Relaxed structures from a DFT study of O on Si's site at the perfect 60° dislocation in Si (Fd-3m)

They can include metastable forms and reference structures, such as a clean host or a free molecule. Learned potentials proposed many of the starting structures, and made any amorphous part.

The defect in the dipole's cell (OSi575), relaxed in r2SCAN:
576
Lattice="18.2425 -18.9558 -1.0481 21.6862 18.9558 0.6063 0 0 15.3992" pbc="T T T"
Si 17.627 -2.762 -0.057
Si 23.807 -0.397 -0.148
Si 25.961 0.404 -0.131
Si 25.697 2.763 -0.136
Si 19.81 -16.206 0.002
Si 22.099 -15.404 0.017
Si 15.478 -3.6 0.005
Si 22.11 -3.556 -0.025
Si 24.318 -2.731 0.004
Si 15.449 -15.432 0.058
Si 15.634 -13.081 0.124
Si 22.273 -13.035 0.067
Si 17.842 -12.253 0.081
Si 24.548 -12.269 0.11
Si 17.892 -9.892 0.1
Si 24.597 -9.872 0.109
Si 20.103 -9.085 0.079
Si 13.498 -6.837 0.137
Si 20.052 -6.721 0.05
Si 26.847 -6.639 0.128
Si 15.641 -5.954 0.082
Si 22.264 -5.922 0.053
Si 11.294 -3.184 0.138
Si 13.534 -9.156 0.163
Si 26.853 -9.068 0.171
Si 29.098 -5.745 0.191
Si 29.098 -3.286 0.151
Si 11.333 -9.89 0.326
Si 31.524 -2.599 0.345
Si 10.89 -0.934 0.328
Si 32.151 -0.264 0.407
O 27.13 3.443 0.398
Si 9.124 -6.158 0.467
Si 38.78 -0.428 0.504
Si 34.45 0.414 0.496
Si 6.909 -6.809 0.584
Si 9.14 -3.87 0.578
Si 4.99 -2.752 0.746
Si 34.903 2.747 0.718
Si 30.558 3.869 0.811
Si 33.011 6.758 0.859
Si 5.43 -0.415 0.962
Si 7.705 0.308 1.035
Si 1.134 0.405 0.966
Si 30.785 6.143 0.962
Si 8.397 2.618 1.132
Si 26.586 6.532 1.093
Si 28.599 9.837 1.108
Si 29.005 0.872 1.195
Si 26.464 8.927 1.196
Si 10.843 3.29 1.345
Si 10.844 5.745 1.299
Si 13.091 9.064 1.32
Si 24.314 13.044 1.333
Si 28.421 3.076 1.391
Si 17.686 5.912 1.441
Si 24.354 5.889 1.374
Si 13.099 6.636 1.366
Si 19.9 6.706 1.438
Si 19.847 9.069 1.401
Si 15.347 9.866 1.377
Si 22.062 9.864 1.37
Si 22.104 12.225 1.387
Si 15.39 12.263 1.371
Si 17.666 13.022 1.41
Si 24.461 15.4 1.409
Si 15.629 2.726 1.506
Si 17.84 3.547 1.533
Si 17.826 15.391 1.457
Si 20.114 16.184 1.468
Si 22.237 2.716 1.605
Si 24.362 3.547 1.595
Si 13.974 -0.459 1.677
Si 20.525 -0.428 1.748
Si 16.114 0.387 1.673
Si 27.163 -0.349 1.804
Si 22.696 0.388 1.772
Si 18.739 -15.406 1.938
Si 18.752 -3.576 1.884
Si 14.376 -2.81 1.924
Si 20.935 -2.771 1.88
Si 16.495 -16.24 1.957
Si 18.926 -13.045 1.994
Si 21.165 -12.242 1.992
Si 21.219 -9.874 2.004
Si 16.793 -9.103 2.029
Si 23.456 -9.084 2.024
Si 16.736 -6.75 2.008
Si 23.418 -6.705 1.99
Si 18.92 -5.934 1.967
Si 25.651 -5.891 2.032
Si 12.364 -3.909 2.041
Si 25.538 -3.509 1.961
Si 27.783 -2.642 2.029
Si 14.569 -12.264 2.053
Si 14.608 -9.928 2.084
Si 27.977 -9.917 2.115
Si 30.23 -6.612 2.14
Si 12.435 -6.192 2.114
Si 32.518 -5.866 2.241
Si 10.235 -9.168 2.29
Si 32.632 -3.473 2.274
Si 34.98 -2.755 2.341
Si 31.134 0.737 2.269
Si 10.23 -6.868 2.355
Si 35.462 -0.42 2.416
Si 37.742 0.379 2.442
Si 5.868 -5.98 2.529
Si 8.124 -2.96 2.538
Si 5.937 -3.65 2.635
Si 33.854 3.629 2.632
Si 31.608 2.994 2.69
Si 10.843 -0.899 2.773
Si 34.046 5.949 2.755
Si 2.181 -0.407 2.889
Si 4.47 0.402 2.929
Si 29.708 6.825 2.95
Si 8.563 -0.676 2.954
Si 4.945 2.74 2.989
Si 29.697 9.126 3.015
Si 7.295 3.465 3.058
Si 7.421 5.857 3.092
Si 25.362 9.822 3.132
Si 27.552 6.005 3.173
Si 9.711 6.601 3.2
Si 11.966 9.907 3.226
Si 25.371 12.177 3.206
Si 12.153 2.625 3.327
Si 14.292 5.879 3.313
Si 23.233 6.707 3.298
Si 16.488 9.074 3.311
Si 23.16 9.058 3.279
Si 18.729 9.858 3.324
Si 18.776 12.227 3.331
Si 21.019 13.021 3.322
Si 14.401 3.495 3.396
Si 21.033 5.91 3.36
Si 16.528 6.693 3.352
Si 21.188 15.383 3.381
Si 23.433 16.209 3.359
Si 12.687 0.304 3.505
Si 18.974 2.745 3.497
Si 25.524 2.786 3.509
Si 21.148 3.553 3.506
Si 27.617 3.701 3.475
Si 17.218 -0.426 3.642
Si 19.379 0.397 3.644
Si 23.914 -0.401 3.716
Si 26.08 0.476 3.725
Si 22.104 -3.561 3.826
Si 17.633 -2.77 3.8
Si 19.805 -16.206 3.852
Si 15.417 -15.433 3.875
Si 22.092 -15.399 3.865
Si 22.27 -13.033 3.915
Si 17.835 -12.258 3.926
Si 17.887 -9.897 3.947
Si 20.099 -9.09 3.927
Si 20.048 -6.725 3.897
Si 15.641 -5.959 3.937
Si 22.261 -5.928 3.902
Si 15.487 -3.604 3.851
Si 11.221 -3 3.851
Si 24.319 -2.748 3.856
Si 15.622 -13.081 3.957
Si 24.545 -12.269 3.958
Si 24.593 -9.876 3.958
Si 13.544 -9.184 4.043
Si 26.849 -9.077 4.021
Si 13.512 -6.873 4.042
Si 26.838 -6.653 3.979
Si 29.091 -5.769 4.043
Si 29.078 -3.324 4.002
Si 11.338 -9.904 4.183
Si 31.496 -2.635 4.187
Si 32.032 -0.294 4.204
Si 9.138 -6.1 4.307
Si 34.375 0.414 4.314
Si 6.924 -6.76 4.428
Si 9.136 -3.801 4.404
Si 38.786 -0.434 4.354
Si 34.855 2.746 4.521
Si 5.014 -2.756 4.606
Si 33.012 6.744 4.718
Si 5.528 -0.428 4.849
Si 1.119 0.407 4.808
Si 30.766 3.792 4.766
Si 30.797 6.09 4.839
Si 7.875 0.287 4.97
Si 8.431 2.624 4.992
Si 28.601 9.888 4.961
Si 26.428 6.838 5.063
Si 26.401 9.147 5.094
Si 10.861 3.3 5.206
Si 10.852 5.751 5.155
Si 24.3 5.934 5.244
Si 13.105 6.639 5.219
Si 13.094 9.065 5.171
Si 19.85 9.069 5.248
Si 15.35 9.866 5.228
Si 22.067 9.865 5.213
Si 22.107 12.225 5.233
Si 15.393 12.262 5.222
Si 24.327 13.019 5.162
Si 17.686 5.911 5.29
Si 19.905 6.705 5.283
Si 17.669 13.018 5.26
Si 17.83 15.385 5.306
Si 24.48 15.385 5.254
Si 20.115 16.179 5.316
Si 15.61 2.727 5.362
Si 22.29 2.748 5.437
Si 28.707 2.982 5.401
Si 17.821 3.543 5.398
Si 24.432 3.582 5.409
Si 13.843 -0.501 5.501
Si 16.009 0.378 5.509
Si 20.545 -0.417 5.578
Si 22.708 0.406 5.583
Si 18.759 -3.574 5.739
Si 20.941 -2.764 5.73
Si 27.239 -0.324 5.712
Si 16.465 -16.234 5.792
Si 18.721 -15.41 5.782
Si 18.923 -13.049 5.841
Si 21.163 -12.246 5.842
Si 23.415 -6.708 5.842
Si 18.93 -5.932 5.819
Si 12.293 -3.736 5.806
Si 25.537 -3.511 5.813
Si 14.38 -2.81 5.763
Si 14.594 -12.276 5.909
Si 14.632 -9.95 5.944
Si 21.216 -9.877 5.854
Si 16.803 -9.098 5.88
Si 23.455 -9.088 5.875
Si 16.747 -6.743 5.858
Si 12.39 -6.061 5.931
Si 25.65 -5.893 5.885
Si 27.784 -2.642 5.877
Si 27.977 -9.916 5.966
Si 30.231 -6.614 5.994
Si 10.244 -9.141 6.13
Si 32.518 -5.865 6.09
Si 32.634 -3.472 6.122
Si 10.224 -6.84 6.194
Si 34.98 -2.753 6.184
Si 35.441 -0.414 6.238
Si 31.359 0.657 6.228
Si 37.731 0.381 6.275
Si 5.884 -5.956 6.389
Si 8.188 -2.949 6.412
Si 29.083 0.876 6.439
Si 5.983 -3.627 6.5
Si 33.987 3.626 6.523
Si 31.803 2.939 6.616
Si 34.073 5.952 6.61
Si 2.159 -0.414 6.716
Si 4.428 0.41 6.738
Si 4.941 2.743 6.83
Si 29.712 6.858 6.787
Si 8.768 -0.724 6.911
Si 7.293 3.477 6.899
Si 7.418 5.865 6.938
Si 29.704 9.156 6.854
Si 27.508 6.174 6.996
Si 25.329 9.913 7.049
Si 9.71 6.605 7.05
Si 23.149 9.082 7.141
Si 11.967 9.907 7.078
Si 25.366 12.245 7.091
Si 12.159 2.598 7.191
Si 27.565 3.9 7.198
Si 14.295 5.874 7.168
Si 21.02 5.916 7.222
Si 16.533 6.691 7.206
Si 23.203 6.73 7.171
Si 16.49 9.073 7.163
Si 18.733 9.855 7.177
Si 18.777 12.224 7.183
Si 21.02 13.016 7.172
Si 21.183 15.377 7.229
Si 23.425 16.195 7.196
Si 19 2.75 7.344
Si 25.56 2.794 7.324
Si 14.404 3.489 7.26
Si 12.756 0.283 7.43
Si 21.182 3.558 7.35
Si 17.222 -0.417 7.458
Si 23.82 -0.401 7.547
Si 19.398 0.402 7.475
Si 25.959 0.442 7.544
Si 17.63 -2.759 7.644
Si 19.8 -16.212 7.696
Si 22.092 -15.408 7.714
Si 15.48 -3.595 7.706
Si 22.106 -3.559 7.676
Si 24.314 -2.738 7.702
Si 15.46 -15.435 7.76
Si 15.644 -13.084 7.815
Si 22.27 -13.038 7.766
Si 17.847 -12.254 7.776
Si 24.545 -12.273 7.811
Si 17.893 -9.893 7.799
Si 24.594 -9.877 7.81
Si 20.103 -9.087 7.779
Si 13.504 -6.828 7.836
Si 20.05 -6.723 7.751
Si 26.844 -6.647 7.831
Si 15.646 -5.947 7.782
Si 22.261 -5.925 7.754
Si 11.301 -3.172 7.837
Si 13.547 -9.146 7.862
Si 26.851 -9.074 7.872
Si 29.096 -5.755 7.895
Si 29.093 -3.3 7.854
Si 11.349 -9.875 8.024
Si 10.892 -0.924 8.028
Si 31.533 -2.628 8.052
Si 32.219 -0.319 8.148
Si 9.133 -6.136 8.169
Si 38.773 -0.428 8.206
Si 34.49 0.399 8.212
Si 6.917 -6.773 8.285
Si 9.146 -3.852 8.279
Si 4.989 -2.749 8.444
Si 34.921 2.735 8.425
Si 30.791 3.854 8.574
Si 33.032 6.776 8.555
Si 5.427 -0.413 8.66
Si 7.704 0.309 8.733
Si 1.131 0.396 8.663
Si 30.817 6.14 8.67
Si 8.396 2.619 8.832
Si 28.602 9.88 8.813
Si 29.033 0.933 8.875
Si 26.432 6.85 8.948
Si 10.842 3.292 9.047
Si 10.846 5.746 9.001
Si 13.093 9.065 9.022
Si 26.401 9.156 8.971
Si 24.312 13.048 9.039
Si 28.654 3.184 9.097
Si 17.694 5.916 9.148
Si 24.306 5.941 9.096
Si 13.102 6.638 9.068
Si 19.909 6.707 9.149
Si 19.85 9.07 9.107
Si 15.35 9.868 9.079
Si 22.063 9.869 9.079
Si 22.103 12.229 9.091
Si 15.392 12.265 9.074
Si 17.669 13.023 9.11
Si 24.46 15.403 9.11
Si 15.647 2.732 9.221
Si 24.476 3.593 9.244
Si 17.828 15.393 9.158
Si 20.116 16.182 9.167
Si 22.328 2.757 9.292
Si 17.864 3.552 9.258
Si 13.979 -0.452 9.378
Si 20.545 -0.407 9.446
Si 16.119 0.393 9.375
Si 27.183 -0.284 9.49
Si 22.721 0.414 9.464
Si 18.743 -15.407 9.639
Si 18.762 -3.563 9.586
Si 14.381 -2.802 9.625
Si 20.946 -2.755 9.58
Si 16.5 -16.241 9.664
Si 18.927 -13.045 9.694
Si 14.595 -12.259 9.745
Si 21.166 -12.24 9.692
Si 21.221 -9.87 9.704
Si 16.802 -9.095 9.729
Si 23.459 -9.078 9.725
Si 16.744 -6.741 9.708
Si 23.423 -6.697 9.691
Si 18.928 -5.924 9.668
Si 25.657 -5.877 9.732
Si 12.368 -3.899 9.741
Si 25.547 -3.491 9.658
Si 27.787 -2.598 9.717
Si 14.62 -9.921 9.782
Si 27.977 -9.917 9.817
Si 30.23 -6.61 9.846
Si 12.443 -6.18 9.813
Si 32.519 -5.868 9.949
Si 10.25 -9.149 9.984
Si 32.634 -3.478 9.989
Si 34.982 -2.757 10.046
Si 31.157 0.726 9.964
Si 10.238 -6.852 10.053
Si 35.468 -0.423 10.146
Si 5.868 -5.96 10.235
Si 8.126 -2.952 10.24
Si 37.747 0.378 10.155
Si 5.938 -3.635 10.337
Si 33.927 3.62 10.372
Si 34.082 5.948 10.439
Si 10.845 -0.893 10.473
Si 31.711 2.959 10.461
Si 2.18 -0.408 10.592
Si 4.469 0.401 10.63
Si 29.731 6.855 10.636
Si 8.565 -0.669 10.654
Si 4.941 2.74 10.688
Si 29.711 9.152 10.704
Si 7.292 3.464 10.758
Si 7.42 5.856 10.793
Si 27.546 6.105 10.836
Si 9.71 6.601 10.901
Si 11.966 9.909 10.928
Si 25.334 9.906 10.922
Si 12.153 2.627 11.027
Si 14.294 5.879 11.015
Si 23.227 6.718 11.039
Si 16.489 9.076 11.014
Si 23.156 9.072 10.999
Si 18.73 9.859 11.029
Si 18.777 12.228 11.034
Si 25.357 12.238 10.953
Si 21.02 13.023 11.027
Si 14.402 3.496 11.098
Si 27.667 3.81 11.119
Si 21.039 5.915 11.084
Si 16.53 6.695 11.056
Si 21.188 15.385 11.084
Si 23.434 16.206 11.065
Si 12.689 0.307 11.205
Si 19.054 2.759 11.213
Si 25.605 2.834 11.189
Si 21.26 3.563 11.232
Si 17.231 -0.414 11.342
Si 19.397 0.407 11.344
Si 23.938 -0.37 11.408
Si 26.098 0.524 11.414
Si 22.121 -3.541 11.526
Si 17.642 -2.758 11.5
Si 19.809 -16.204 11.555
Si 15.443 -15.432 11.597
Si 22.094 -15.397 11.567
Si 22.271 -13.03 11.616
Si 17.841 -12.254 11.628
Si 17.893 -9.89 11.648
Si 20.105 -9.081 11.627
Si 20.057 -6.714 11.598
Si 15.65 -5.947 11.637
Si 22.271 -5.911 11.602
Si 15.495 -3.593 11.551
Si 11.223 -2.995 11.552
Si 24.337 -2.718 11.553
Si 15.629 -13.077 11.661
Si 24.545 -12.265 11.658
Si 24.596 -9.87 11.658
Si 13.561 -9.166 11.74
Si 26.851 -9.068 11.722
Si 13.523 -6.859 11.74
Si 26.843 -6.639 11.679
Si 29.09 -5.748 11.743
Si 29.083 -3.291 11.698
Si 11.359 -9.882 11.875
Si 31.495 -2.614 11.895
Si 31.991 -0.26 11.936
Si 9.144 -6.094 12.007
Si 34.356 0.419 12.037
Si 6.929 -6.746 12.127
Si 9.139 -3.796 12.105
Si 38.791 -0.433 12.063
Si 5.014 -2.753 12.313
Si 34.892 2.741 12.263
Si 33.079 6.774 12.392
Si 1.123 0.409 12.512
Si 30.736 3.856 12.45
Si 30.879 6.141 12.499
Si 5.529 -0.427 12.552
Si 7.875 0.287 12.672
Si 8.429 2.624 12.692
Si 28.617 9.907 12.653
Si 26.506 6.814 12.792
Si 26.438 9.133 12.823
Si 10.857 3.299 12.904
Si 10.85 5.75 12.854
Si 13.102 6.639 12.918
Si 13.093 9.065 12.872
Si 15.348 9.865 12.93
Si 22.062 9.868 12.929
Si 22.105 12.229 12.943
Si 15.393 12.26 12.927
Si 24.319 13.04 12.903
Si 17.686 5.91 12.995
Si 24.361 5.941 12.961
Si 19.903 6.703 12.996
Si 19.847 9.069 12.956
Si 17.668 13.018 12.962
Si 17.83 15.384 13.011
Si 24.476 15.4 12.975
Si 20.114 16.18 13.019
Si 15.62 2.727 13.055
Si 17.837 3.542 13.087
Si 13.845 -0.502 13.199
Si 16.012 0.378 13.207
Si 22.454 2.778 13.188
Si 24.66 3.606 13.203
Si 20.564 -0.398 13.277
Si 22.733 0.42 13.283
Si 28.574 3.526 13.272
Si 18.77 -3.562 13.437
Si 20.953 -2.748 13.429
Si 27.271 -0.2 13.409
Si 16.484 -16.233 13.507
Si 18.735 -15.405 13.489
Si 18.925 -13.043 13.545
Si 21.167 -12.237 13.543
Si 23.432 -6.683 13.541
Si 18.937 -5.922 13.518
Si 12.292 -3.739 13.506
Si 25.57 -3.453 13.512
Si 14.379 -2.811 13.463
Si 14.601 -12.267 13.612
Si 14.635 -9.943 13.645
Si 21.224 -9.865 13.554
Si 16.807 -9.091 13.581
Si 23.465 -9.07 13.574
Si 16.753 -6.736 13.558
Si 12.389 -6.064 13.63
Si 25.67 -5.852 13.584
Si 27.825 -2.547 13.576
Si 27.977 -9.913 13.665
Si 30.23 -6.607 13.691
Si 10.245 -9.154 13.824
Si 32.516 -5.859 13.792
Si 32.629 -3.463 13.825
Si 10.224 -6.85 13.892
Si 34.978 -2.75 13.886
Si 35.436 -0.41 13.945
Si 31.242 0.775 13.915
Si 37.731 0.384 13.981
Si 5.887 -5.964 14.093
Si 8.186 -2.954 14.114
Si 5.983 -3.633 14.203
Si 28.968 1.213 14.174
Si 33.965 3.649 14.227
Si 31.758 3.022 14.316
Si 34.08 5.968 14.311
Si 2.162 -0.405 14.422
Si 4.431 0.413 14.441
Si 27.749 5.721 14.431
Si 29.76 6.86 14.43
Si 4.944 2.745 14.531
Si 29.701 9.154 14.542
Si 8.766 -0.729 14.613
Si 7.295 3.479 14.599
Si 7.419 5.866 14.637
Si 9.71 6.607 14.749
Si 23.162 9.067 14.842
Si 11.966 9.912 14.776
Si 25.357 9.868 14.769
Si 25.378 12.214 14.805
Si 12.154 2.593 14.885
Si 14.398 3.484 14.948
Si 14.289 5.87 14.865
Si 21.035 5.911 14.925
Si 16.525 6.688 14.904
Si 23.227 6.714 14.876
Si 16.485 9.069 14.863
Si 18.725 9.855 14.877
Si 18.774 12.224 14.884
Si 21.015 13.018 14.876
Si 21.181 15.379 14.932
Si 23.42 16.21 14.907
Si 19.009 2.747 15.027
Si 21.197 3.552 15.033
Si 12.752 0.277 15.127
Si 17.221 -0.419 15.155
Si 19.398 0.398 15.171
